Simulation summary

Ag4Au4Ge (I4/mmm)
functional: BLYP
remark: doubtful: it includes the strain energy of another functional's geometry
heat of formation: 0.1 eV atom⁻¹

SrAgZn intermetallic (Imm2, no. 44)
functional: r2SCAN
heat of formation: -0.3 eV atom⁻¹